1. oxygen interstitial near the heterointerface of an amorphous Hf0.5Zr0.5O2 film on amorphous SiO2, 4.0 Å into the amorphous Hf0.5Zr0.5O2 from interface 1, bonded to 3 Hf + 1 O at charge +2, bonded to 1 Hf + 1 Si at charge -2: hybrid DFT (HSE06) (remark: one site in one model; a metastable level; the glass itself may hold the carrier; includes a wider rearrangement of the stack; the defect moves or rebonds away from this site; not converged with the cell's size; this method missed its lab check) E(+2/+1) − EV, with EV of amorphous Hf0.5Zr0.5O2 0.76 eV, (+2/+1) charge transition level below the CBM of amorphous Hf0.5Zr0.5O2 4.55 eV, E(+2/+1) − EV, with EV of amorphous SiO2 1.52 eV, (+2/+1) charge transition level below the CBM of amorphous SiO2 5.96 eV, E(+1/0) − EV, with EV of amorphous Hf0.5Zr0.5O2 0.04 eV, (+1/0) charge transition level below the CBM of amorphous Hf0.5Zr0.5O2 5.27 eV